Computed values

Task: estimate the HSE06 on r2SCAN geometries result for an In atom (neighbours O at 2.10, 2.17, 2.20, 2.23, 2.24 and 2.32 Å; nearest metal Zn at 2.96 Å; 2.81 Å from the defect) at interstitial H (charge +1; as a hydroxyl; nearest metals Zn at 2.4 Å, Zn at 2.5 Å, Ga at 2.6 Å, In at 2.8 Å and Zn at 2.8 Å) in amorphous InGaZnO4 (cooled at 270 K/ps) (remark: such values missed their lab check, which had only other elements; a learned potential made the glass; includes a lasting rearrangement of the glass; the sign means little, as η is near 1).
Answer: quadrupole coupling C_Q of ¹¹⁵In -238 MHz and field-gradient asymmetry η 0.91